Simulation summary

hydrolytic cleavage of the germanium–oxygen bond of the GeO₂ model compound Ge(OH)₃-OGe(OH)₃ by H₃O⁺ in aqueous acid, microsolvated by 6 extra waters, 1 mol/L etchant, associative route / ωB97M-V/SMD//B3LYP-D4 (remark: this method missed its lab check; probably too high, as the hydronium must stay beside the bond) / Gibbs free energy of association of the separated reactants into the reactant complex at 25 °C 17.5 kJ mol⁻¹ / activation free energy from the separated reactants to the first transition state (Ge–O bond formation) at 25 °C 40.3 kJ mol⁻¹ / relative Gibbs energy of intermediate 1 (adduct, 25 °C, separated reactants = 0) 34.0 kJ mol⁻¹ / free energy of the hydrogen-transfer transition state TS2 with respect to the isolated reactants at 25 °C 38.9 kJ mol⁻¹ / free energy of intermediate 2 (an adduct) with respect to the isolated reactants at 25 °C 36.4 kJ mol⁻¹ / free energy of the H-transfer transition state TS3 relative to the isolated reactants at 25 °C 41.8 kJ mol⁻¹
the aqueous cleavage of the Si-Si bond of SiF3-SiH2BH3⁻ (a cluster model of boron-doped silicon) by OH⁻, 3 further explicit waters, etchant at 1 mol/L, associative path / LC-ωPBE-D3(BJ)/SMD//B3LYP-D4 (remark: this method missed its lab check; continuum solvation is poor at so high a charge) / Gibbs free energy of association of the separated reactants into the reactant complex at 25 °C 39.3 kJ mol⁻¹ / G_rel of the intermediate (adduct, 25 °C, separated reactants as reference) -28.4 kJ mol⁻¹ / G(TS2) − G(separated reactants) for Si–Si cleavage with H transfer at 25 °C 111.3 kJ mol⁻¹ / free energy of the product complex with respect to the isolated reactants at 25 °C -142.5 kJ mol⁻¹
aqueous cleavage of the Ge-Ge bond of Ge(OGeH3)2(GeH3)-GeH3 (a cluster model of germanium under its native oxide) by water, model with 3 extra explicit waters, reacting associatively in pure water / r2SCAN-D4/SMD//B3LYP-D4 (remark: this method missed its lab check) / Gibbs free energy of association of the separated reactants into the reactant complex at 25 °C 11.8 kJ mol⁻¹ / relative Gibbs energy of intermediate 1 (adduct, 25 °C, separated reactants = 0) 86.0 kJ mol⁻¹ / Gibbs free energy of TS2 (Ge–Ge bond cleavage) relative to the separated reactants at 25 °C 126.0 kJ mol⁻¹ / Gibbs free energy of the second intermediate (bond cleaved, new group on the central atom) relative to the separated reactants at 25 °C 113.5 kJ mol⁻¹ / free energy of the product complex with respect to the isolated reactants at 25 °C 0.4 kJ mol⁻¹
aqueous-phase Si–O bond scission in the SiO₂ model cluster Si(OSiH₃)₃-OH by H2O with the assistance of H₂PO₄⁻, microsolvated by 3 extra waters, 1 mol/L etchant, associative route / ωB97M-V/C-PCM//B3LYP-D4 (remark: this method missed its lab check) / Gibbs free energy of association of the separated reactants into the reactant complex at 25 °C 18.0 kJ mol⁻¹ / activation free energy from the separated reactants to the first transition state (Si–O bond formation) at 25 °C 49.4 kJ mol⁻¹ / relative Gibbs energy of intermediate 1 (adduct, 25 °C, separated reactants = 0) 49.3 kJ mol⁻¹ / free energy of the hydrogen-transfer transition state TS2 with respect to the isolated reactants at 25 °C 52.3 kJ mol⁻¹ / free energy of intermediate 2 (an adduct) with respect to the isolated reactants at 25 °C 46.9 kJ mol⁻¹ / Gibbs free energy of the third intermediate (adduct) relative to the separated reactants at 25 °C 50.2 kJ mol⁻¹
Si-Si bond cleavage in SiF₃-SiH₂SiH₃ (a cluster model of silicon) by OH⁻ in aqueous solution, microsolvated by 3 extra waters, 1 mol/L etchant, associative route / PBE0-D3(BJ)/SMD//B3LYP-D4 (remark: this method missed its lab check) / Gibbs free energy of association of the separated reactants into the reactant complex at 25 °C 40.5 kJ mol⁻¹ / relative Gibbs energy of intermediate 1 (adduct, 25 °C, separated reactants = 0) 14.5 kJ mol⁻¹ / free energy of intermediate 2 (an adduct) with respect to the isolated reactants at 25 °C -65.8 kJ mol⁻¹ / relative Gibbs energy of transition state 3 (separated reactants = 0), Si–Si bond cleavage, 25 °C -3.4 kJ mol⁻¹ / free energy of the third intermediate, with the bond cleaved and a new group attached to the centre, with respect to the isolated reactants at 25 °C -21.8 kJ mol⁻¹ / relative Gibbs energy of TS4 (2 H transfers, 25 °C, separated reactants taken as zero) -19.4 kJ mol⁻¹
the aqueous cleavage of the Hf-O bond of Hf(OH)3-OHf(OH)3 (a cluster model of HfO2) by H3PO4, 6 further explicit waters, etchant at 1 mol/L, a path on which the metal first binds the new group / LC-ωPBE-D3(BJ)/SMD//B3LYP-D4 (remark: this method missed its lab check; includes the metal's uptake of water; the metal may hold too few waters; forms with a further bridge, which can be much lower, were left out) / Gibbs free energy of association of the separated reactants into the reactant complex at 25 °C -147.5 kJ mol⁻¹ / activation free energy from the separated reactants to the first transition state (Hf–O bond formation) at 25 °C -109.4 kJ mol⁻¹ / G(intermediate) − G(separated reactants) at 25 °C (bond intact, new non-aqua ligand on the metal) -170.9 kJ mol⁻¹ / free energy of the product complex with respect to the isolated reactants at 25 °C -159.8 kJ mol⁻¹
the aqueous cleavage of the Si-N bond of SiF2-NH in the ring SiF2NH(SiH2NH) (a cluster model of silicon nitride) by OH⁻, 3 further explicit waters, etchant at 1 mol/L, associative path / ωB97M-V/SMD//B3LYP-D4 (remark: this method missed its lab check) / Gibbs free energy of association of the separated reactants into the reactant complex at 25 °C 36.6 kJ mol⁻¹ / ΔG at 25 °C from the separated reactants to the first transition state (Si–O bond formation with hydrogen transfer) 36.7 kJ mol⁻¹ / G_rel of the intermediate (adduct, 25 °C, separated reactants as reference) -52.9 kJ mol⁻¹ / free energy of the second transition state (Si–N bond breaking and 2 hydrogen transfers) with respect to the isolated reactants at 25 °C -46.2 kJ mol⁻¹ / free energy of the product complex with respect to the isolated reactants at 25 °C -157.9 kJ mol⁻¹
aqueous-phase rupture of the Si–O linkage by H₃PO₄ in titanium silicate modeled as the cluster Si(OH)₃-OTi(OH)₃, microsolvated by 3 extra waters, 1 mol/L etchant, associative route / r2SCAN-D4/SMD//B3LYP-D4 (remark: this method missed its lab check; includes the metal's uptake of water; the metal may hold too few waters; forms with a further bridge, which can be much lower, were left out) / Gibbs free energy of association of the separated reactants into the reactant complex at 25 °C -26.9 kJ mol⁻¹ / activation free energy from the separated reactants to the first transition state (Si–O bond formation) at 25 °C 18.4 kJ mol⁻¹ / G_rel of the intermediate (adduct, 25 °C, separated reactants as reference) 12.7 kJ mol⁻¹ / Gibbs free energy of TS2 (Si–O bond cleavage) relative to the separated reactants at 25 °C 37.9 kJ mol⁻¹ / free energy of the product complex with respect to the isolated reactants at 25 °C -0.5 kJ mol⁻¹
wet-chemical scission of the organosilicate low-k model compound Si(OSiH₃)(OH)₂–CH₃ at its Si–C bond by two molecules of HF in aqueous medium, 3 more waters included explicitly, 1 mol dm⁻³ etchant with its components already associated, proceeds associatively / ωB97M-V/SMD//B3LYP-D4 (remark: this method missed its lab check) / Gibbs free energy of association of the separated reactants into the reactant complex at 25 °C 24.3 kJ mol⁻¹ / G(TS1) − ΣG(isolated reactants) at 25 °C (Si–F bond formation and 2 H transfers) 74.2 kJ mol⁻¹ / G_rel of the intermediate (adduct, 25 °C, separated reactants as reference) 54.6 kJ mol⁻¹ / TS2 free energy relative to the reactants at infinite separation (Si-C breaking, transfer of 2 H, T = 25 °C) 170.9 kJ mol⁻¹ / free energy of the product complex with respect to the isolated reactants at 25 °C -85.5 kJ mol⁻¹
bond-cleaving attack of HF, accompanied by HCl, on the Si–N bond of the Si3N4 cluster model Si(OH)₂F-NHSiH₃ in water, 3 more waters included explicitly, 1 mol dm⁻³ etchant with its components already associated, proceeds associatively / LC-ωPBE-D3(BJ)/SMD//B3LYP-D4 (remark: this method missed its lab check) / Gibbs free energy of association of the separated reactants into the reactant complex at 25 °C 18.0 kJ mol⁻¹ / activation free energy from the separated reactants to the first transition state (Si–F bond formation) at 25 °C 34.1 kJ mol⁻¹ / G_rel of the intermediate (adduct, 25 °C, separated reactants as reference) -21.5 kJ mol⁻¹ / Gibbs free energy of TS2 (Si–N bond cleavage) relative to the separated reactants at 25 °C -5.3 kJ mol⁻¹ / free energy of the product complex with respect to the isolated reactants at 25 °C -61.0 kJ mol⁻¹
HfF₃-NHHf(OH)₃ + H₃O⁺ acid hydrolysis reaction (aq, Hf–N cleavage, cluster model of oxidized Hf nitride surface), hydrolysis reaction, 3 additional explicit waters, etchant concentration 1 mol/L / LC-ωPBE-D3(BJ)/SMD//B3LYP-D4 (remark: this method missed its lab check; includes the metal's uptake of water; the metal may hold too few waters; forms with a further bridge, which can be much lower, were left out) / Gibbs free energy of association of the separated reactants into the reactant complex at 25 °C -216.9 kJ mol⁻¹ / ΔG‡ (Hf–N cleavage, 25 °C, vs. separated reactants) -139.8 kJ mol⁻¹ / free energy of the product complex with respect to the isolated reactants at 25 °C -257.9 kJ mol⁻¹
Ge–Si bond cleavage in GeH₃-SiH₃ (SiGe cluster model) by OH⁻ and N(CH₃)₄⁺ in aqueous solution, direct mechanism with no adduct intermediate, 3 additional explicit waters, preformed etchant complex at 1 mol/L / PBE0-D3(BJ)/SMD//B3LYP-D4 (remark: this method missed its lab check) / Gibbs free energy of association of the separated reactants into the reactant complex at 25 °C 24.7 kJ mol⁻¹ / free energy of activation for step 1 (Ge-Si bond rupture with Ge-O bond formation) relative to the separate reactants at 25 °C 104.7 kJ mol⁻¹ / Gibbs free energy change from the separated reactants to the bond-cleaved intermediate bearing a new group on the central atom at 25 °C 96.6 kJ mol⁻¹ / free energy of the hydrogen-transfer transition state TS2 with respect to the isolated reactants at 25 °C 104.5 kJ mol⁻¹ / free energy of the product complex with respect to the isolated reactants at 25 °C 27.8 kJ mol⁻¹
the aqueous cleavage of the Si-H bond of SiH2(OH)-H by OH⁻, 3 further explicit waters, etchant at 1 mol/L, associative path / DLPNO-CCSD(T)/CBS//B3LYP-D4 plus ωB97M-V/SMD solvation (remark: this method missed its lab check) / Gibbs free energy of association of the separated reactants into the reactant complex at 25 °C -13.0 kJ mol⁻¹ / ΔG at 25 °C from the separated reactants to the first transition state (Si–O bond formation with hydrogen transfer) 46.5 kJ mol⁻¹ / relative Gibbs energy of intermediate 1 (adduct, 25 °C, separated reactants = 0) 15.5 kJ mol⁻¹ / Gibbs free energy of TS2 (Si–H bond cleavage) relative to the separated reactants at 25 °C 52.4 kJ mol⁻¹ / Gibbs free energy of the second intermediate (bond cleaved, new group on the central atom) relative to the separated reactants at 25 °C 23.0 kJ mol⁻¹ / free energy of the H-transfer transition state TS3 relative to the isolated reactants at 25 °C 23.7 kJ mol⁻¹
Si–O bond cleavage by H2O in the titanium silicate cluster Si(OH)₃-OTi(OH)₃ in aqueous solution, model with 3 extra explicit waters, reacting associatively in pure water / PBE0-D3(BJ)/SMD//B3LYP-D4 (remark: this method missed its lab check; includes the metal's uptake of water; the metal may hold too few waters; forms with a further bridge, which can be much lower, were left out) / Gibbs free energy of association of the separated reactants into the reactant complex at 25 °C 0.1 kJ mol⁻¹ / G_rel of the intermediate (adduct, 25 °C, separated reactants as reference) 53.4 kJ mol⁻¹
oxidation of the Si–Ge bond in the SiGe cluster model Si(OH)F₂-GeH₃ by HO₂⁻ in water, with 3 extra water molecules treated explicitly, 1 mol L⁻¹ etchant, oxidation via a multistep mechanism / LC-ωPBE-D3(BJ)/SMD//B3LYP-D4 (remark: this method missed its lab check) / Gibbs free energy of association of the separated reactants into the reactant complex at 25 °C -32.9 kJ mol⁻¹ / G_rel of the intermediate (adduct, 25 °C, separated reactants as reference) -33.3 kJ mol⁻¹ / ΔG(isolated reactants → TS2) at 25 °C (Ge-O formation, Si-Ge and O-O cleavage and H transfer in TS2) 10.0 kJ mol⁻¹ / free energy of the product complex with respect to the isolated reactants at 25 °C -502.0 kJ mol⁻¹
the aqueous oxidation of the Si-Si bond of Si(OH)F-Si on an edge of a ten-atom cage cut from silicon and capped with H, as on a (100) face (a cluster model of silicon) by H2O2 with F⁻, 3 further explicit waters, etchant at 1 mol/L, its parts already together, multistep oxidation / PBE0-D3(BJ)/SMD//B3LYP-D4 (remark: this method missed its lab check) / Gibbs free energy of association of the separated reactants into the reactant complex at 25 °C 1.6 kJ mol⁻¹ / G(TS1) − ΣG(isolated reactants) at 25 °C (Si–O bond formation and 2 H transfers) 37.1 kJ mol⁻¹ / G_rel of the intermediate (adduct, 25 °C, separated reactants as reference) 21.8 kJ mol⁻¹ / relative free energy ΔG of transition state 2 (3 H transfers accompanying Si–O formation and rupture of Si–Si and O–O) at 25 °C with the separated reactants taken as zero 32.3 kJ mol⁻¹ / free energy of the product complex with respect to the isolated reactants at 25 °C -488.6 kJ mol⁻¹
Si(OH)₃-Si(SiH₃)₂GeH₃ + HF reaction in water (Si-Si cleavage, SiGe cluster model), microsolvated by 3 extra waters, 1 mol/L etchant, associative route / LC-ωPBE-D3(BJ)/SMD//B3LYP-D4 (remark: this method missed its lab check) / Gibbs free energy of association of the separated reactants into the reactant complex at 25 °C 18.2 kJ mol⁻¹ / activation free energy from the separated reactants to the first transition state (Si–F bond formation) at 25 °C 51.0 kJ mol⁻¹ / relative Gibbs energy of intermediate 1 (adduct, 25 °C, separated reactants = 0) 40.7 kJ mol⁻¹ / Gibbs free energy of TS2 (Si–Si bond cleavage) relative to the separated reactants at 25 °C 69.6 kJ mol⁻¹ / Gibbs free energy of the second intermediate (bond cleaved, new group on the central atom) relative to the separated reactants at 25 °C 52.0 kJ mol⁻¹ / free energy of the product complex with respect to the isolated reactants at 25 °C -87.6 kJ mol⁻¹
the aqueous cleavage of the Si-Si bond of SiH3-SiH3 (a cluster model of silicon) by water, 6 further explicit waters, in pure water, associative path / ωB97M-V/C-PCM//B3LYP-D4 (remark: this method missed its lab check) / Gibbs free energy of association of the separated reactants into the reactant complex at 25 °C 29.7 kJ mol⁻¹ / G(TS1) − ΣG(isolated reactants) at 25 °C (Si–O bond formation and 2 H transfers) 117.6 kJ mol⁻¹ / relative Gibbs energy of intermediate 1 (adduct, 25 °C, separated reactants = 0) 111.0 kJ mol⁻¹ / Gibbs free energy of TS2 (Si–Si bond cleavage) relative to the separated reactants at 25 °C 128.2 kJ mol⁻¹ / Gibbs free energy of the second intermediate (bond cleaved, new group on the central atom) relative to the separated reactants at 25 °C 109.6 kJ mol⁻¹ / free energy of the H-transfer transition state TS3 relative to the isolated reactants at 25 °C 109.2 kJ mol⁻¹
acid hydrolysis of the Si–O bond in Si(OH)₃-OTi(OH)₃ (titanium silicate cluster model) with H₃O⁺ in aqueous solution, microsolvated by 3 extra waters, 1 mol/L etchant, associative route / ωB97M-V/SMD//B3LYP-D4 (remark: this method missed its lab check; includes the metal's uptake of water; the metal may hold too few waters; forms with a further bridge, which can be much lower, were left out) / Gibbs free energy of association of the separated reactants into the reactant complex at 25 °C -8.8 kJ mol⁻¹ / ΔG at 25 °C from the separated reactants to the first transition state (Si–O bond formation with hydrogen transfer) 44.8 kJ mol⁻¹ / G_rel of the intermediate (adduct, 25 °C, separated reactants as reference) 34.9 kJ mol⁻¹ / Gibbs free energy of TS2 (Si–O bond cleavage) relative to the separated reactants at 25 °C 40.1 kJ mol⁻¹ / free energy of the product complex with respect to the isolated reactants at 25 °C 11.6 kJ mol⁻¹
the aqueous oxidation of the Si-H bond of Si(GeH3)3-H (a cluster model of SiGe) by H2O2 with HCl, 3 further explicit waters, etchant at 1 mol/L, its parts already together, one-step oxidation / r2SCAN-D4/SMD//B3LYP-D4 (remark: this method missed its lab check) / Gibbs free energy of association of the separated reactants into the reactant complex at 25 °C 28.9 kJ mol⁻¹ / relative Gibbs energy of the TS referenced to separated reactants (Si-O forms, H-O forms, Si-H breaks, O-O breaks, H transfers, 25 °C) 83.6 kJ mol⁻¹ / free energy of the product complex with respect to the isolated reactants at 25 °C -393.4 kJ mol⁻¹
the aqueous cleavage of the Si-Si bond of SiH(OH)-Si on an edge of a ten-atom cage cut from silicon and capped with H, as on a (100) face (a cluster model of silicon) by NH2O⁻, 3 further explicit waters, etchant at 1 mol/L, associative path / ωB97M-V/C-PCM//B3LYP-D4 (remark: this method missed its lab check) / Gibbs free energy of association of the separated reactants into the reactant complex at 25 °C -26.9 kJ mol⁻¹ / ΔG at 25 °C from the separated reactants to the first transition state (Si–O bond formation with hydrogen transfer) 14.5 kJ mol⁻¹ / relative Gibbs energy of intermediate 1 (adduct, 25 °C, separated reactants = 0) -18.7 kJ mol⁻¹ / Gibbs free energy of TS2 (Si–Si bond cleavage) relative to the separated reactants at 25 °C -19.1 kJ mol⁻¹ / Gibbs free energy of the second intermediate (bond cleaved, new group on the central atom) relative to the separated reactants at 25 °C -28.6 kJ mol⁻¹ / free energy of the H-transfer transition state TS3 relative to the isolated reactants at 25 °C -7.6 kJ mol⁻¹
the aqueous cleavage of the Al-Sb bond of AlCl2(H2O)-SbH2 (a cluster model of AlSb) by HF, 3 further explicit waters, etchant at 1 mol/L, a path on which the metal first binds the new group / LC-ωPBE-D3(BJ)/SMD//B3LYP-D4 (remark: this method missed its lab check; includes the metal's uptake of water; the metal may hold too few waters) / Gibbs free energy of association of the separated reactants into the reactant complex at 25 °C -0.2 kJ mol⁻¹ / ΔG at 25 °C from the separated reactants to the first transition state (Al–F bond formation with hydrogen transfer) 22.3 kJ mol⁻¹ / G(intermediate) − G(separated reactants) at 25 °C (bond intact, new non-aqua ligand on the metal) -28.1 kJ mol⁻¹ / free energy of the second transition state (Al–Sb bond breaking and 2 hydrogen transfers) with respect to the isolated reactants at 25 °C 12.4 kJ mol⁻¹ / free energy of the product complex with respect to the isolated reactants at 25 °C -106.6 kJ mol⁻¹
solution-phase oxidation by HO₂⁻ of the Si–Si linkage in Si(SiH₃)(OH)₂–SiH₃ (a cluster mimicking silicon, with water as solvent), with 6 extra water molecules treated explicitly, 1 mol L⁻¹ etchant, oxidation via a multistep mechanism / PBE0-D3(BJ)/SMD//B3LYP-D4 (remark: this method missed its lab check) / Gibbs free energy of association of the separated reactants into the reactant complex at 25 °C -21.0 kJ mol⁻¹ / activation free energy from the separated reactants to the first transition state (Si–O bond formation) at 25 °C 22.5 kJ mol⁻¹ / G_rel of the intermediate (adduct, 25 °C, separated reactants as reference) 4.8 kJ mol⁻¹ / free energy of the second transition state (Si–O bond forming, Si–Si and O–O bonds breaking, hydrogen transfer) with respect to the isolated reactants at 25 °C 15.5 kJ mol⁻¹ / free energy of the product complex with respect to the isolated reactants at 25 °C -535.5 kJ mol⁻¹
aqueous cleavage of the Si-O bond of Si-OH at a corner of the cage Si4O6, whose other corners bear H (a cluster model of SiO2) by OH⁻, microsolvated by 3 extra waters, 1 mol/L etchant, associative route / LC-ωPBE-D3(BJ)/SMD//B3LYP-D4 (remark: this method missed its lab check) / Gibbs free energy of association of the separated reactants into the reactant complex at 25 °C -29.9 kJ mol⁻¹ / G(TS1) − ΣG(isolated reactants) at 25 °C (Si–O bond formation and 2 H transfers) 32.7 kJ mol⁻¹ / relative Gibbs energy of intermediate 1 (adduct, 25 °C, separated reactants = 0) -23.0 kJ mol⁻¹ / Gibbs free energy of TS2 (Si–O bond formation and 2 H transfers) relative to the separated reactants at 25 °C 23.4 kJ mol⁻¹ / free energy of intermediate 2 (an adduct) with respect to the isolated reactants at 25 °C -2.7 kJ mol⁻¹ / TS3 free energy vs. free reactants (Si-O bond rupture, 25 °C) -0.9 kJ mol⁻¹
aqueous Si(OH)₂F-OSiH₃ + HF reaction (Si–O cleavage, SiO₂ cluster model), microsolvated by 4 extra waters, 1 mol/L etchant, associative route / LC-ωPBE-D3(BJ)/SMD//B3LYP-D4 (remark: this method missed its lab check) / Gibbs free energy of association of the separated reactants into the reactant complex at 25 °C 26.0 kJ mol⁻¹ / activation free energy from the separated reactants to the first transition state (Si–F bond formation) at 25 °C 42.4 kJ mol⁻¹ / relative Gibbs energy of intermediate 1 (adduct, 25 °C, separated reactants = 0) 19.5 kJ mol⁻¹ / free energy of the hydrogen-transfer transition state TS2 with respect to the isolated reactants at 25 °C 41.8 kJ mol⁻¹ / free energy of intermediate 2 (an adduct) with respect to the isolated reactants at 25 °C 40.5 kJ mol⁻¹ / free energy of the product complex with respect to the isolated reactants at 25 °C 22.3 kJ mol⁻¹
oxidative attack of H₂O₂ on the Ge–Si bond of the GeH₂(SiH₃)–SiH₃ cluster model of SiGe in water, 1 extra explicit H2O, 1 M etchant, multistep oxidation / ωB97M-V/SMD//B3LYP-D4 (remark: this method missed its lab check) / Gibbs free energy of association of the separated reactants into the reactant complex at 25 °C 26.1 kJ mol⁻¹ / activation free energy from the separated reactants to the first transition state (Si–O bond formation) at 25 °C 140.3 kJ mol⁻¹ / intermediate Gibbs free energy w.r.t. reactants at infinite separation (unbroken bond, 25 °C) 136.2 kJ mol⁻¹ / Gibbs energy of the second transition state relative to the separated reactants (Ge-O forms, Ge-Si breaks and O-O breaks, 25 °C) 136.5 kJ/mol / free energy of the product complex with respect to the isolated reactants at 25 °C -400.0 kJ mol⁻¹
the aqueous cleavage of the Si-N bond of Si(NH2)2(OH)-NHSiH3 (a cluster model of silicon nitride) by acid hydrolysis with H3O⁺, 1 further explicit water, etchant at 1 mol/L, associative path / ωB97M-V/SMD//B3LYP-D4 (remark: this method missed its lab check; with so few waters the separated reactants lie too high, so the etchant seems too reactive) / Gibbs free energy of association of the separated reactants into the reactant complex at 25 °C -39.7 kJ mol⁻¹ / activation free energy from the separated reactants to the first transition state (Si–O bond formation) at 25 °C -27.0 kJ mol⁻¹ / relative Gibbs energy of intermediate 1 (adduct, 25 °C, separated reactants = 0) -35.0 kJ mol⁻¹ / G(TS2, 2 H transfers) − G(separated reactants) at 25 °C -0.7 kJ mol⁻¹ / free energy of intermediate 2 (an adduct) with respect to the isolated reactants at 25 °C -95.7 kJ mol⁻¹ / G(TS3, 2 H transfers) − ΣG(isolated reactants) at 25 °C 4.0 kJ mol⁻¹
aqueous cleavage of the Sn-O bond of Sn(OH)3-OIn(OH)2(H2O) (a cluster model of an oxide of In, Ga, Zn or Sn, such as IGZO or ITO) by oxalic acid, 1 M etchant, 3 more waters treated explicitly, bond from the metal to the incoming group forms first / LC-ωPBE-D3(BJ)/SMD//B3LYP-D4 (remark: this method missed its lab check; includes the metal's uptake of water; the metal may hold too few waters; forms with a further bridge, which can be much lower, were left out) / Gibbs free energy of association of the separated reactants into the reactant complex at 25 °C -50.2 kJ mol⁻¹ / activation free energy from the separated reactants to the first transition state (Sn–O bond formation) at 25 °C -41.8 kJ mol⁻¹ / G(intermediate) − G(separated reactants) at 25 °C (bond intact, new non-aqua ligand on the metal) -104.4 kJ mol⁻¹ / G_rel of transition state 2 (H transfer and Sn–O bond rupture, 25 °C, zero at the isolated reactants) -30.8 kJ mol⁻¹ / free energy of the product complex with respect to the isolated reactants at 25 °C -91.0 kJ mol⁻¹
splitting of Si(CH₃)(OH)₂–OSiH₃ (a cluster mimicking low-k organosilica) at the Si–O bond by F⁻ in water, microsolvated by 6 extra waters, 1 mol/L etchant, associative route / ωB97M-V/C-PCM//B3LYP-D4 (remark: this method missed its lab check) / Gibbs free energy of association of the separated reactants into the reactant complex at 25 °C 3.4 kJ mol⁻¹ / activation free energy from the separated reactants to the first transition state (Si–F bond formation) at 25 °C 41.6 kJ mol⁻¹ / G_rel of the intermediate (adduct, 25 °C, separated reactants as reference) 32.5 kJ mol⁻¹ / Gibbs free energy of TS2 (Si–O bond cleavage) relative to the separated reactants at 25 °C 54.7 kJ mol⁻¹ / free energy of the product complex with respect to the isolated reactants at 25 °C 17.0 kJ mol⁻¹
reaction of aqueous HF₂⁻ with Si(SiH₃)₃-Cl (a cluster model of Si after halogen etching) that breaks the Si-Cl bond, +1 explicit H2O, [etchant] = 1 M, associative route / ωB97M-V/SMD//B3LYP-D4 (remark: this method missed its lab check; with so few waters the separated reactants lie too high, so the etchant seems too reactive) / Gibbs free energy of association of the separated reactants into the reactant complex at 25 °C 13.2 kJ mol⁻¹ / activation free energy from the separated reactants to the first transition state (Si–F bond formation) at 25 °C 15.2 kJ mol⁻¹ / G_rel of the intermediate (adduct, 25 °C, separated reactants as reference) -13.6 kJ mol⁻¹ / free energy of the product complex with respect to the isolated reactants at 25 °C -22.8 kJ mol⁻¹
the aqueous cleavage of the Ge-Si bond of GeH3-SiH3 (a cluster model of SiGe) by F⁻ with NH4⁺, 3 further explicit waters, etchant at 1 mol/L, its parts already together, direct path with no adduct / ωB97M-V/C-PCM//B3LYP-D4 (remark: this method missed its lab check) / Gibbs free energy of association of the separated reactants into the reactant complex at 25 °C 42.6 kJ mol⁻¹ / relative Gibbs free energy of INT1 vs. separated reactants (bond cleaved, new group bound to the central atom, 25 °C) 162.8 kJ mol⁻¹ / Gibbs free energy of the second intermediate (bond cleaved, new group on the central atom) relative to the separated reactants at 25 °C 161.7 kJ mol⁻¹ / free energy of the product complex with respect to the isolated reactants at 25 °C 45.4 kJ mol⁻¹
aqueous In(OH)₂(H₂O)-OIn(OH)₂(H₂O) + NH₃ reaction (In–O cleavage, In₂O₃ cluster model), 1 M etchant, 3 more waters treated explicitly, bond from the metal to the incoming group forms first / PBE0-D3(BJ)/SMD//B3LYP-D4 (remark: this method missed its lab check; includes the metal's uptake of water; the metal may hold too few waters; forms with a further bridge, which can be much lower, were left out) / Gibbs free energy of association of the separated reactants into the reactant complex at 25 °C -29.2 kJ mol⁻¹ / activation free energy from the separated reactants to the first transition state (In–N bond formation) at 25 °C -10.0 kJ mol⁻¹